DFT results

RhK2Te3O12 (No. 166) by r2SCAN → field gradient Vzz (K) 0.35 ×10²¹ V/m², field gradient's asymmetry (K) 0.22, quadrupole coupling size (K) 0.512 MHz, highest NQR line (K) 0.258 MHz, field gradient Vzz (Rh) -16.4 ×10²¹ V/m², field gradient's asymmetry (Rh) 0.15
MoWSe3S (No. 156) by r2SCAN+rVV10 → electron density of states mass 1.2 m_e, effective density of conduction states at 300 K 3.3e+19 per cm³, distance to the next conduction band 0.91 eV, hole mass 1.2 m_e, hole density of states mass 1.0 m_e, effective density of valence states at 300 K 2.6e+19 per cm³
PuCaLiF8 (No. 5) by r2SCAN → magnetisation 0.24 T
Li2Ga2Se3S (C2) by r2SCAN shifted to the HSE06 gap → refractive index at 589 nm (along b) 2.39, refractive index at 589 nm (at 26° from c) 2.39, refractive index at 589 nm (at 53° from a) 2.42
Cu2Mg9Y (No. 141) by r2SCAN → colour CIELAB (L*) 87, colour CIELAB (a*) 3, colour CIELAB (b*) -2, colour CIELAB (C*) 4
TlAgSnF6 (P312) by r2SCAN → bulk over shear modulus 4.96, longitudinal sound speed 2.44 km/s, transverse sound speed 0.97 km/s, mean sound speed 1.10 km/s, Debye temperature 122 K, minimum lattice thermal conductivity 0.34 W/(m K)
TlHBr (No. 71) by r2SCAN+rVV10 → hole mass (along a) 0.44 m_e, hole mass (along b) 0.56 m_e, hole mass (along c) 23 m_e
IrSnK3Cl8 (No. 31) by r2SCAN+rVV10 → mean Bader basin volume (K) 20.7 Å³, mean Bader basin volume (Sn) 17.9 Å³, mean Bader basin volume (Ir) 16.3 Å³, mean Bader basin volume (Cl) 30.8 Å³
ordered Cd0.5Zn0.5S (No. 8) by r2SCAN → nearest neighbours (Zn–S) 2.33 Å, nearest neighbours (Cd–S) 2.53 Å
BaCu2F8 (I422) by r2SCAN → field gradient Vzz (Ba) -7.69 ×10²¹ V/m², field gradient's asymmetry (Ba) 0.00, quadrupole coupling size (Ba) 43.9 MHz, highest NQR line (Ba) 21.9 MHz, field gradient Vzz (Cu) -23.3 ×10²¹ V/m², field gradient's asymmetry (Cu) 0.01
Ni5Ba2Ge3 (No. 72) by r2SCAN → electrons per atom (filled shells, Ge 4p) 3.4, band centre from the Fermi level (filled shells, Ge 4p) -3.29 eV
FrZn2HP2O8 (Cmce) by r2SCAN → energy above hull 0.0 meV/atom, density 4.35 g/cm³, formation energy with spin-orbit coupling -2.136 eV/atom
Zn6RhLa2 (No. 164) by r2SCAN → energy of formation -0.39 eV per atom
Cu2CaSi2 (No. 129) by r2SCAN → electrons per atom (filled shells, Cu 3d) 9.7, band centre from the Fermi level (filled shells, Cu 3d) -3.81 eV, electrons per atom (filled shells, Si 3p) 3.4, band centre from the Fermi level (filled shells, Si 3p) -3.22 eV
NbCuO3 (No. 12) by r2SCAN → distance to the next valence band 0.00 eV
CrTiB2 (No. 38) by r2SCAN → bulk modulus 262 GPa